Calculated properties

In5Sb4Bi (R3m), (11-20) surface, 7.0 Å film by GGA-PBEsol -> IP 4.51 eV
MoWTe<sub>4</sub> (P2<sub>1</sub>/m), bismuth-on-tungsten substitution (BiW), 1 in 4 by PET-OMAD-S (machine-learned potential) (remark: doubtful: it includes the strain energy of another functional's geometry) -> energy of substitution 1.93 eV
SnZnCo<sub>2</sub> (P4/mmm) by MACE-MPA-0 (machine-learned potential) -> wavenumber of the lowest-lying optical phonon at the Brillouin zone centre (negative if imaginary) 131.2 1/cm
FeLaSr<sub>2</sub>O<sub>6</sub> (R-3), barium-on-strontium substitution (BaSr), 1 in 6 by GGA-PBE -> unit-cell parameter a 5.960 Å, lattice parameter c 14.04 Å, mean distance between the dopant and its 6 nearest neighbours 2.832 Å, lattice volume change on a per-atom basis 1.114 %
NiZrSi<sub>2</sub>(1 0 0) surface (Pmn2<sub>1</sub>), 5.8 Å film by GGA-PBE (remark: doubtful: it includes the strain energy of another functional's geometry) -> surface energy 1.37 J/m²
HfSiTe (P4/nmm), neutral hafnium vacancy defect (VHf), 24-atom cell, from the pure elements by PBE+D3(BJ) -> energy of formation 4.40 eV
GeS<sub>2</sub>, 2D slab by GGA-PBEsol -> theoretical widest band gap in the vicinity of the Fermi level 1.414 eV, theoretical E<sub>gap</sub> (HOMO-LUMO) 1.414 eV
Pd<sub>4</sub>Pt<sub>2</sub>GeSi<sub>2</sub>(1 1 0) surface (Amm2), 5.2 Å film by GGA-PBEsol -> electronic density of states near the Fermi level (within about 0.2 eV) 0.446 states/eV per atom
Al<sub>4</sub>Ba(1 0 0) surface (I4/mmm), 13.7 Å film by GGA-PBEsol (remark: doubtful: it includes the strain energy of another functional's geometry) -> surface energy 0.90 J/m²
Au, (311) film, about 9 Å thick, with Al for the outermost Au by GGA-PBEsol -> electronic density of states near the Fermi level (within about 0.2 eV) 0.369 states/eV per atom
fluorite-type CoSi<sub>2</sub>(1 1 1) surface, 12.3 Å film by GGA-PBEsol -> surface energy 1.74 J/m²
WTaSe<sub>4</sub>, 2D slab by r²SCAN -> electron work function 5.45 eV
cubic SrF<sub>2</sub>(1 1 0) surface (Fm-3m), 4.1 Å film by HSE06@PBE -> EA 1.01 eV
MoGeSi(1 1 0) surface (I4mm), 9.2 Å film by LDA -> electron work function 4.64 eV
Zr<sub>3</sub>HfCN<sub>3</sub> (Pmmm), neutral hafnium vacancy defect (VHf), 32-atom cell, from the pure elements by r2SCAN+SOC (remark: doubtful: it includes the strain energy of another functional's geometry) -> energy of formation 2.98 eV
AlBNAs(11-20) surface (R3m), 6.5 Å film by HSE06@PBE -> IP 5.38 eV
In<sub>5</sub>Ag<sub>2</sub> (C2/m) by GGA-PBEsol (remark: without LO-TO splitting) -> highest-frequency Γ mode without LO–TO splitting 127 1/cm
CuCa<sub>2</sub>O<sub>2</sub>Br<sub>2</sub> (I4/mmm), 2D slab, 1 layer by MACE-MPA-0 (machine-learned potential) (remark: doubtful: it includes the strain energy of another functional's geometry) -> formation energy per atom -2.05 eV/atom
Sn5S2Se3 (R-3m), (11-20) surface, 8.4 Å film by GGA-PBE -> ⟨d<sub>NN</sub>⟩ 2.730 Å, film thickness (nucleus to nucleus) 6.582 Å, closest atom–atom distance 2.653 Å
LiFeP (P4/nmm) by PET-OMat-S (machine-learned potential) -> average volume per atom 13.3 Å³ per atom
CoPtSi2 (P21), (001) surface, 14.1 Å film by GGA-PBEsol -> electron work function 5.05 eV
NiPS<sub>3</sub> (C2/m), neutral nickel-on-sulfur antisite defect (NiS) (site 2 of 2), 30-atom cell, from the pure elements by vdW-DF (remark: doubtful: it includes the strain energy of another functional's geometry) -> energy of formation 1.35 eV
Au<sub>4</sub>CaSrO<sub>8</sub> (I-4) by MACE-MPA-0 (machine-learned potential) -> speed of sound (shear waves, polycrystal) 2.121 km s⁻¹, Debye temperature from elastic wave velocities 292.1 K
monoclinic HfO<sub>2</sub>(0 0 1) surface, 7.8 Å film by GGA-PBEsol -> ⟨d<sub>NN</sub>⟩ 1.980 Å, film thickness (nucleus to nucleus) 7.156 Å, closest atom–atom distance 1.960 Å